Au9InSn2 (space group P2), +3.6% equibiaxial strain in (001) by r²SCAN => volume 19.2 Å³ per atom